Calculated properties

Task: estimate the r2SCAN ΔSCF on r2SCAN+rVV10 geometries result for a C atom (bonded to 2 H, N and C; one of 3 alike) of intact adsorbed NEt3 on bare Co(0001) surface (coverage 1.19 per nm²) (remark: not checked against measurements; the hole is probably overscreened in this small cell).
Answer: core-level C 1s binding-energy shift (relative to C bonded to 2 H, N and C in gaseous NEt3, after adding the adsorbate-free surface's work function) -0.14 eV and final-state (screening) part of the C 1s shift (relative to C bonded to 2 H, N and C in gaseous NEt3, after adding the adsorbate-free surface's work function) -1.93 eV

Task: estimate the PBEsol on HSE06 geometries result for Sc on Si's site next to interstitial O in 4H-SiC [P63mc] (4H polytype, charge +1, spin 1, on the quasi-cubic site of Si, about C1 symmetry, nucleus: C with 3 Si at 1.82 to 1.85 Å and 1 Sc at 2.08 Å, 3.58 Å from the atom with the most spin) (remark: the ground state is unsure).
Answer: ¹³C isotropic hyperfine parameter a_iso 3.96 MHz, ¹³C anisotropic hyperfine parameter b (A∥ = a + 2b) 7.04 MHz and N↑ − N↓ in the atom's Voronoi cell 0.142 electrons

Task: estimate the r2SCAN+rVV10 result for the band of the O-H stretch of weakly hydrogen-bonded OH bonded to Si (the higher in wavenumber of 2 such; 2 modes per cell) at the reacting site before the step O-H* + Ru(EtCp)(dmpd) → O-Ru(dmpd)* + EtCpH (dmpd = 2,4-dimethylpentadienyl) on α-cristobalite SiO2(101) with a single-silanol density of 4.9 nm⁻² (1.6 nm² cell) (remark: such values missed their lab check in r2SCAN+rVV10).
Answer: intensity-weighted band centre (harmonic) 3773 cm⁻¹ and harmonic wavenumber ν̃ of the deuterated analogue (D instead of H) 2747 cm⁻¹

Q: What does binary-encounter-Bethe (BEB) theory on Hartree-Fock orbitals with an ωB97M-V threshold give for gaseous AsMe2(NEtMe) (name: (ethylmethylamino)dimethylarsine) (remark: not checked against measurements)?
A: The incident electron energy at maximum ionization cross section is 72 eV.

Task: estimate the r2SCAN ΔSCF on HSE06 geometries result for a Ga atom (bonded to 3 N at 1.86 Å; 2.4 Å from the defect's centre; 3.2 Å into the GaN from the interface at the Ga face (0001) of GaN) at an N vacancy (charge +3; 3.9 Å into the GaN from the interface at the Ga face (0001) of GaN) in a stack of GaN/SiO2 heterostructure formed on the polar surfaces of GaN (remark: atoms' shifts narrowly missed their lab check; one small model of the interface; an unsure alignment; a final state kept from drawing electrons into an empty level).
Answer: XPS binding-energy shift of Ga 2p from the same atom's defect-free value 1.90 eV

Task: estimate the CCSD(T) with a fixed core hole on r2SCAN+rVV10 geometries result for a Cl atom (bonded to C) of gaseous chloromethane (CH3Cl) (isolated molecule).
Answer: ΔBE(Cl 2p3/2) vs. Cl bonded to H in HCl(g) -1.10 eV

Q: What does RPBE on rescaled r2SCAN geometries give for F at a vacancy trap on the Si sublattice of VSi2 [P6222, #180] (remark: not checked against measurements)?
A: The log10 of the vacancy concentration per host atom required to trap 50% of the F at 100 °C is -40.5, the log10 of the vacancy concentration per host atom required to trap 50% of the F at 400 °C is -22.8 and the log10 of the vacancy concentration per host atom required to trap 50% of the F at 800 °C is -14.5.

Q: What does PBEsol on HSE06 geometries give for Ga on Al's site next to S on N's site in wurtzite AlN [P63mc] (charge 0, spin 1/2, about Cs symmetry, nucleus: N with 3 Al at 1.85 to 1.89 Å and 1 Ga at 1.96 Å, 1.96 Å from the atom with the most spin, mean of 2 alike)?
A: The ¹⁴N Fermi contact hyperfine constant is 47.7 MHz, the dipolar hyperfine coupling T of ¹⁴N (A∥ = A_iso + 2T) is 3.41 MHz, the e²Qq/h (¹⁴N) is 1.12 MHz and the N↑ − N↓ in the atom's Voronoi cell is 0.083 electrons.

Task: estimate the r2SCAN+rVV10 result for Na_Al in ordered Ga0.5Al0.5Sb [P-4m2, #115] (an ordered alloy).
Answer: net atomic charge of Na from Bader analysis, defect charge state 0 0.78 e, net atomic charge of Na from Bader analysis, defect charge state -1 0.76 e and net atomic charge of Na from Bader analysis, defect charge state -2 0.76 e

Task: estimate the PBEsol on HSE06 geometries result for Sn_Hf-Ti_Hf in m-HfO2 (charge +1, spin 1/2, about C1 symmetry, nucleus: O with 1 Sn at 2.03 Å and 2 Hf at 2.07 to 2.18 Å, 2.8 Å from the atom with the most spin).
Answer: isotropic hyperfine interaction with the oxygen-17 nucleus -2.55 MHz, ¹⁷O anisotropic hfi parameter (A∥ − a)/2 -8.15 MHz, ¹⁷O quadrupolar coupling constant CQ -3.58 MHz and N↑ − N↓ in the atom's Voronoi cell 0.051 electrons

Task: estimate the DFT (r2SCAN) result for SrF2 [Fm-3m, #225] (fluorite-type structure, in shear on (001) along [100], other stresses relaxed).
Answer: true stress in shear at 21% strain 6.80 GPa and true stress in shear at 24.5% strain 7.80 GPa

Q: What does r2SCAN+rVV10 on rev-vdW-DF2 geometries give for an ordered monolayer of the thiol C12H23F3S (R-SH → RS* + H*, R = 12,12,12-trifluorododecyl, H* on a surface anion) on clean wurtzite ZnO(10-10) slab (remark: this kind of calculation missed its lab check)?
A: The energetically most favorable coverage on a per-molecule basis (out of 2.39, 2.98 and 3.98) is 2.98 molecules/nm².

Q: What does r2SCAN+rVV10 with HSE06 band edges give for Mg_i in Bi3SbTe6 [R-3m, #166] (an ordered alloy) (remark: a further charge may be stable; a lower state may be missing; this method missed its lab check)?
A: The max. stable charge state q is 2 e and the lowest stable charge state is 0.00 e.

Task: estimate the optB88-vdW//rev-vdW-DF2 result for Ni(CH2CHCH2)2* → Ni(CH2CHCH2)(CH2CHCH)* + H* on Ni-precovered Ni/Si-terminated NiSi(111) (7.8 Ni/nm²) (1.16 nm² cell) (remark: the same calculation in rev-vdW-DF2 missed its lab check on clean surfaces' barriers; the barrier may be far too high, as the path may not begin at the reactant's lowest pose; a lower path, on which other bonds change too, may exist).
Answer: transition-state energy relative to the gas-phase reactant -2.65 eV

Q: What does ωB97M-V//ωB97X-D3(BJ) give for the pre-reactive complex for the protonolysis reaction Al(C2H5)Cl2 + HCl → AlCl3 + C2H6 in the gas phase (singlet) (remark: not checked against measurements)?
A: The H − H(separated reactants) at 298 K is -31.2 kJ mol⁻¹.

Task: estimate the r2SCAN on r2SCAN+rVV10 geometries result for an F atom (in ClF; bonded to Cl) of reacted ClF3 (split into ClF2 (on In and O) and F (on In)) on bare bixbyite In2O3(111) (coverage 0.56 per nm²) (remark: other products may be lower).
Answer: ground-state Bader charge of F -0.44 e